Computed values

Formula; Space group; System; Method; Remark; Result
HfZrO4; Pc; Ga on Hf's site next to interstitial H, polar orthorhombic phase, Hf and Zr in alternate (001) planes, charge +1, spin 1/2, about C1 symmetry, nucleus: O with 1 Hf at 2.02 Å, 1 Zr at 2.14 Å and 1 O at 2.27 Å, with the most spin; r2SCAN on HSE06 geometries; "a lower, rearranged state exists; in a test radical the isotropic part was over 25% off the all-electron value"; "isotropic ¹⁷O HFCC -73.1 MHz; uniaxial hyperfine constant b of the oxygen-17 nucleus (A∥ = a + 2b) -85.4 MHz"
H atom on hexafluoroacetylacetonate-precovered Ir(211), 1.6 hfac per nm²; -; 1.82 nm² cell, hfac: hexafluoroacetylacetonate; RPBE//rev-vdW-DF2; the same calculation in rev-vdW-DF2 missed its lab check on clean surfaces; formation energy w.r.t. H2 gas -0.60 eV
(111) surface of silicon with every outermost atom terminated by a single hydrogen atom; -; etch step (*Si)3SiH + Br(g) → (*Si)3Si• + HBr(g) (Br• taking H), 1.15 nm² cell; HSE06-D3(BJ)//r2SCAN+rVV10; "this method missed its lab check on barriers; a barrierless path may exist; semilocal DFT tends to lower or remove radicals' barriers; the saddle may be that of another motion; without the halogen atom's spin-orbit coupling"; ETS (relative to separated reactants) -0.82 eV
beta-silicon nitride; -; pair made of Si on the N site and Si on the N site, charge -1, spin 1/2, on the N site with 3 Si at a mean 1.73 Å and the N site with 3 Si at a mean 1.73 Å, about C1 symmetry, nucleus: Si with 4 Si at 2.17 to 2.25 Å, part of the defect, 2.17 Å from the atom with the most spin; r2SCAN on HSE06 geometries; this charge is never the stable one; spin density integrated over the atom's Voronoi cell 0.034 electrons
CH2NH2 adsorbed on Al-terminated NiAl(100); -; -; RPBE//rev-vdW-DF2; the same calculation in rev-vdW-DF2 missed its lab check; formation energy (gas-phase references: CH4, NH3, H2) 0.24 eV
CH2C(C)CC on the Al/Ru-terminated (110) surface of RuAl; -; -; rev-vdW-DF2; -; "minimum bond length from adsorbed-species carbon to surface ruthenium 1.89 angstrom; minimum bond length from adsorbed-species carbon to surface aluminum 2.12 angstrom; longest carbon-carbon bond length in the adsorbate 1.48 angstrom; intramolecular C–H bond length of the adsorbed species 1.09 angstrom"
zirconium carbide; Fm-3m, no. 225; in tension along [111], other stresses relaxed; DFT-r2SCAN; past the first instability in r2SCAN; "d(Zr–C) of the most stretched bond at tensile strain ε = 17.5% 2.465 angstrom; d(Zr–C) of the most stretched bond at tensile strain ε = 20% 2.484 angstrom; d(Zr–C) of the most stretched bond at tensile strain ε = 22.5% 2.502 angstrom; d(Zr–C) of the most stretched bond at tensile strain ε = 25% 2.522 angstrom; d(Zr–C) of the most stretched bond at tensile strain ε = 27.5% 2.541 angstrom; d(Zr–C) of the most stretched bond at tensile strain ε = 30% 2.561 angstrom"
alpha-Al2O3; R-3c; C on O's site next to Zn on Al's site, charge -1, spin 1, about C1 symmetry; DD-PBE0 on HSE06 geometries; -; "combined contribution of all aluminum atoms to the net spin magnetisation 0.13 electrons; combined contribution of all carbon atoms to the net spin magnetisation 1.43 electrons; combined contribution of all oxygen atoms to the net spin magnetisation 0.35 electrons; combined contribution of all zinc atoms to the net spin magnetisation 0.08 electrons"
the reaction Ru(CO)5* → Ru(CO)4* + CO* on Ru(0001) precovered with 7.5 CO per nm²; -; 1.59 nm² cell; harmonic transition-state theory on r2SCAN+rVV10//rev-vdW-DF2; "the same calculation in rev-vdW-DF2 missed its lab check on clean surfaces' barriers; the saddle has no imaginary mode on a rigid slab; may be too fast, as any rise to the separated fragments isn't counted"; log10 γ (reaction probability per gas-phase collision with the surface, no blocking by the layer, 300 °C) 0.0
β-gallium oxide; -; pair made of Mg replacing Ga and the Ga vacancy, on the Ga site with 4 O neighbours at a mean 1.84 Å and the Ga site with 4 O neighbours at a mean 1.84 Å, net spin 1 μB at charge +1 and 2 μB at charge 0, in a metastable form at charge 0; DFT-r2SCAN; "the same atoms are lower as another defect; one charge is never the lowest (negative U); the pair isn't bound at some charges; such values missed their lab check"; "effective phonon energy at charge +1, +1/0 configuration coordinate 80 meV; effective phonon energy at charge 0, +1/0 configuration coordinate 31 meV"
oxygen vacancy in amorphous indium–tungsten oxide (In:W atomic ratio 14:1); -; mean over sites; DFT-HSE06; "a learned potential made the glass; not checked against measurements; the RPA puts such levels lower in energy; single trapped electrons weren't searched, and may be lower in hybrids; some of its traps are shallow in r2SCAN, and may ionise in a larger cell; leaves out sites that trap nothing; at some sites another trap is over 1 eV lower"; "E_CBM - E(2+/0) -0.62 eV; (+2/0) charge transition level below the conduction band minimum, after any downhill hop in each charge state -0.75 eV; depth of the +2/0 charge-transition level below the conduction-band minimum, same site for both charge states -0.23 eV"
CoCp2 adsorbed on bare InP(110); -; coverage 0.68 per nm², intact; RPBE-D3//r2SCAN+rVV10; the same calculation in r2SCAN+rVV10 missed its lab check; binding energy to the surface (negative if bound) -0.88 eV
Mg3CdTe4; P-43m, no. 215; Pt interstitial, an ordered alloy; DFT-HSE06; "a lower state may be missing; this method missed its lab check"; lowest value of q among the stable charge states 0.00 e
Pd2Al3; P-3m1; free-standing 1.03 nm diameter [10-10] nanowire, 38 atoms per repeat, as Al22Pd16; DFT-r2SCAN; not checked against measurements; "excess energy with respect to bulk at 0 K with metallic palladium as the reference for surplus atoms 0.636 eV per atom; excess energy per unit nominal surface area at 0 K with metallic palladium as the reference for surplus atoms 1.64 J/m²"
wurtzite GaN; P63mc; As on N's site next to B on Ga's site, charge 0, Cs symmetry, atom: the defect's B, with 3 N and 1 As as neighbours; DFT-r2SCAN; -; "on-site force constant along the stiffest axis (all other atoms fixed) 23.3 eV/Å²; middle eigenvalue of the on-site force-constant matrix with all other atoms held fixed 15.6 eV/Å²; minimum principal value of the onsite force-constant tensor Φii (all other atoms clamped) 14.8 eV/Å²"
a single Ga adatom on Cu(110); -; -; r2SCAN+rVV10; -; "distance to the closest Cu atom at the energetically most favorable site 2.46 angstrom; Δz from the clean surface's topmost atom, at the most stable binding site 1.21 angstrom; QTAIM (Bader) charge at the minimum-energy site 0.17 e; abs(ms) of the adatom from Hirshfeld partitioning, lowest-energy adsorption site 0.00 Bohr magnetons"
MoOCl2 adsorbed on Si-terminated Mo3Si(110) precovered with 17.7 Si per nm²; -; 1.35 nm² cell; optB88-vdW//rev-vdW-DF2; "the same calculation in rev-vdW-DF2 missed its lab check on clean surfaces; the search may have missed a lower arrangement of the layer"; ΔE_ads (negative for stable adsorption) -3.41 eV
4H-silicon carbide; -; pair made of Cl replacing C and Sc replacing Si, 4H polytype, charge +1, spin 1/2, on the quasi-cubic site of C and the quasi-cubic site of Si, about Cs symmetry, nucleus: Cl with 3 Si at 2.24 to 2.53 Å and 1 Sc at 2.49 Å, part of the defect, 2.53 Å from the atom with the most spin; PBEsol on HSE06 geometries; -; spin density integrated over the atom's Voronoi cell 0.024 electrons
an extra F atom in amorphous Ta4N; -; in one cell, at the most stable site, with nearby atoms Ta 2.04, Ta 2.35, Ta 2.40 Å away, without zero-point energy; PBEsol on rescaled r2SCAN geometries; "not checked against measurements; a learned potential made the glass"; E_sol (most stable site, per atom, vs. F2 gas) -3.27 eV
one Al adatom on the Se-terminated face of free-standing Janus MoSSe monolayer (2H phase); -; -; r2SCAN+rVV10; -; stable charge state at midgap Fermi level 1 e
2H-aluminum nitride; -; pair made of Ca replacing Al and the H interstitial, net spin 0 μB at charge 0 and 1 μB at charge -1, in a metastable form at charge -1; HISS; one charge is never the lowest (negative U); "configuration coordinate displacement ΔQ for the 0/-1 transition 1.59 amu^½ Å; largest atomic displacement between the 0 and -1 charge states 0.61 angstrom"
α-cristobalite SiO2(101) surface with 4.9 single silanol groups per nm²; -; "band of the antisymmetric Si-C stretch of CH3 bonded to Si (mixed with the rock of CH3 bonded to Si; one mode per cell) at the reacting site before the step O-SiMe3* + ZnEt2 → O-ZnEt* + SiMe3Et (earlier: SiMe3(NMe2) binds at O-H and loses NMe2 as HNMe2), 1.6 nm² cell"; rev-vdW-DF2; "such values missed their lab check in r2SCAN+rVV10; less sure, as it couples to atoms that were held"; harmonic vibrational frequency 678 cm-1
TaBr5 on Al-terminated Al3Ta(110) with 17.9 Ta atoms per nm² preadsorbed; -; 1.4 nm² cell; rev-vdW-DF2; "this method missed its lab check on clean surfaces; an adsorbed state may be short-lived; it may split as it lands"; "ΔE_ads (negative for stable adsorption) -7.13 eV; coverage-induced change in adsorption energy from the clean surface (positive if weaker) -4.78 eV"
Ni(111) (clean surface); -; ordered monolayer of C6H6O (R-OH → RO* + ½ H2, R = phenyl), 4.81 molecules per nm², 2 per cell; rev-vdW-DF2; "this kind of calculation missed its lab check; such changes were mostly too negative"; WF shift vs. uncoated substrate -1.43 eV
oxalic acid cleavage of the Ga-O bond in Ga(OH)2(H2O)-OGa(OH)2(H2O), a cluster model of Ga2O3, in aqueous solution; -; 3 further explicit waters, etchant at 1 mol/L, a path on which the metal first binds the new group; PBE0-D3(BJ)/SMD//B3LYP-D4; "this method missed its lab check; includes the metal's uptake of water; the metal may hold too few waters; forms with a further bridge, which can be much lower, were left out"; "Gibbs free energy of the reactant complex relative to the separated reactants at 25 °C -13.4 kJ/mol; Gibbs free energy of the first transition state (Ga-O bond formation) relative to the separated reactants at 25 °C -5.7 kJ/mol; ΔG of the first intermediate (bond unbroken, new non-aqua ligand on the metal) vs. separated reactants at 25 °C -35.4 kJ/mol; G(product complex) − G(separated reactants) at 25 °C -64.9 kJ/mol"
SiO2 on biaxially strained Si0.75Ge0.25(001) (in-plane lattice constant of Si); -; Si dangling bond (backed by two Si and one Ge, a model of the Pb1 centre) with added NH2 near the interface, 1.0 Å into the Si0.75Ge0.25 from interface 1; HISS; "one site in one model; the site was built around H, so may be tight; a lower structure may be missing; the passivant also bonds to other atoms; its depth differs with its charge; not checked against measurements"; "ΔE of passivation with N2 and H2 molecular references at EF = E_midgap(Si0.75Ge0.25), negative = exothermic -2.35 eV; defect passivation reaction energy from NH3 evolving 1/2 H2, exothermic negative, EF at midgap of Si0.75Ge0.25 -1.13 eV"
a Si dangling bond (backed by three Si) with added S near the interface of HfO2 on Si(001); -; 0.6 Å into the Si from interface 1, the upper (001) face of Si against HfO2; DFT-HSE06; "one site in one model; the passivant also bonds to other atoms; the defect moves or rebonds away from this site"; "net spin polarization N↑ − N↓ in charge state 0 1 Bohr magnetons; shortest interatomic distance from the S atom to a bonded neighbour, Si, charge state 0 2.129 angstrom; q_IAO(S), charge state 0 -0.39 e; largest Hirshfeld atomic magnetic moment, on Si, in charge state 0 0.51 Bohr magnetons"
indium gallium zinc oxide; R3m, no. 160; Pt replacing In, ordered model, charge +1, no free-carrier scattering, 1e20 defects/cm³, 300 K, relaxation-time approximation; r2SCAN + T-matrix and Boltzmann transport; "this method missed its lab check on dopants that give free carriers; the defect's scattering is probably a little low; the real, disordered material conducts heat much less well"; phonon mean free path at 50% cumulative thermal conductivity 180 nm
Ti5Si3; P63/mcm; Rh migration by the vacancy mechanism, on Ti's site, paired with a vacancy of Ti; optB86b-vdW on r2SCAN geometries; not checked against measurements; binding energy of the solute–vacancy pair (positive values mean binding) 0.31 eV
bare amorphous HfO2; -; recoil ejection of Hf from the surface, kick along the outward normal to the Hf atom, which has 5 Hf-O bonds to the surface and lies 1.85 Å below the highest atom, 1.19 nm² cell at 0 K, one trajectory after a recoil of 19.41 eV, the departing fragment being the kicked atoms with any ligands that hung on them, less any that have broken away; r2SCAN molecular dynamics; "may be off, as the trajectory didn't conserve energy well; a learned potential made the glass"; "backward pull on the departing fragment at 13.03 fs 5.86 eV/Å; backward pull on the departing fragment at 23.82 fs 7.47 eV/Å; backward pull on the departing fragment at 38.51 fs 7.75 eV/Å; backward pull on the departing fragment at 54.97 fs 4.66 eV/Å; backward pull on the departing fragment at 72.49 fs 5.19 eV/Å; backward pull on the departing fragment at 98.27 fs 3.60 eV/Å"
bixbyite-structure Y2O3(111) after fluorination, 9.3 F·nm⁻²; -; etch step *YF2 + *O + HF(g) + H2O(g) → *YF2-F + *O-H + H2O(g) (HF splitting its H-F bond over YF2 and O, with H2O as the proton's relay), at a site with one Y that starts bonded to O at 2.20, O at 2.22, O at 2.28, O at 2.33, F at 2.29 and F at 2.38 Å, 1.94 nm² cell; HSE06-D3(BJ)//r2SCAN+rVV10; "one edge is a state of the slab's back; the surface has many forms, and lower ones may exist"; "calculated Eg of the thin slab before reaction, surface states included 4.44 eV; HOMO level of the slab before the etch step (E_vac = 0) -6.30 eV; slab LUMO energy vs. vacuum before the reaction step -1.87 eV; calculated post-step slab gap (thin slab, incl. surface states, free of gaseous products) 4.43 eV; vacuum-aligned highest occupied level of the product slab, free of gaseous products -6.63 eV; E_LUMO − E_vac of the slab (after the step, any gaseous product desorbed) -2.21 eV"
Ti(N(CH3)2)4 adsorbed on Si-terminated C54-TiSi2(111) precovered with 13.2 H per nm²; -; 1.82 nm² cell; rev-vdW-DF2; "the surface itself rearranges; the layer rearranges into a lower form than its reference; the layer has a lower arrangement that the search missed; the search may have missed a lower arrangement of the layer; may include a further rebuilding of the surface"; "net atoms-in-molecules (AIM) charge of the adsorbate 0.00 e; ΔΦ (after minus before adsorption) -1.24 eV; highest harmonic wavenumber of the adsorbate 3045 cm-1"